DFT results

r²SCAN with spin–orbit coupling + Boltzmann transport with a constant mean free path predicts that ScPdGe in P-62m (r2SCAN structure) (remark: not checked against measurements) has a transverse ordinary magnetoresistance Δρ/ρ0 (three-axis mean, B × mean free path = 100 T·nm) of 1.8 %, a transverse ordinary magnetoresistance Δρ/ρ0 (three-axis mean, B × mean free path = 1000 T·nm) of 45 %, an orbital Δρ/ρ (B ∥ I, three-axis average, Bℓ = 100 T nm) of 0.94 % and an orbital Δρ/ρ (B ∥ I, three-axis average, Bℓ = 1000 T nm) of 19 %.